Formula & Symmetry & Case & Method & Remark & Result \\
\hline
2H-molybdenum ditelluride & P6$_{3}$/mmc & tungsten in an interstitial position (W$_{i}$) & r2SCAN+rVV10 with HSE06 band edges & not converged with the cell's size; a lower state may be missing; spin-orbit coupling matters here, and is left out; less sure for a partly filled d or f shell & (+/−) thermodynamic transition level above the valence band edge 0.80 eV; (+/−) thermodynamic transition level below the conduction band edge 0.39 eV \\
AlN(0001), with OH on three in four of the top Al atoms and H2O on the rest & - & N atom (in NH4, which has no bond to the surface; bonded to 4 H; donating 3 H bonds to O) of reacted NH3 (turned into NH4 (with H from the slab, with no bond to the surface)), coverage 1.00 per nm² & HSE06 ΔSCF on r2SCAN+rVV10 geometries & its lab check passed, but had no case like this; the slab has an unscreened polarization field; the surface is metastable, as it has a lower form; the slab's own field lowers the top's lines by roughly 0.55 eV against the substrate's; other products may be lower & N 1s core-level binding energy (CLBE, from the surface's pre-adsorption vacuum level, aligned to one measured peak) 406.11 eV; N 1s chemical shift referenced to the substrate's own N 1s line 4.22 eV \\
ZrO$_{2}$($\bar{1}$11) (monoclinic, clean surface) & - & band of the C-H stretch of CH3 bonded to N (the lower in wavenumber of 2 such; one mode per cell) at the reacting site after the step SiMe3(NMe2) → SiMe3* + NMe2*, A$_{cell}$ = 1.3 nm² & r2SCAN+rVV10 & not checked against measurements; the product may have lower forms & IR band intensity per simulation cell (electric field along the surface normal) 11 km/mol \\
amorphous HfO2 with 6.7 OH per nm² & - & C atom (bonded to 2 H and 2 F) of intact adsorbed CH2F2, coverage 0.84 per nm² & r2SCAN+rVV10 & one small patch, and a learned potential made the glass & C-H bond distance 1.09 Å; length of the shortest carbon–fluorine bond 1.36 Å; C-F bond length (max) 1.39 Å; perpendicular height above the outermost heavy atom of the adsorbate-free substrate -1.1 Å \\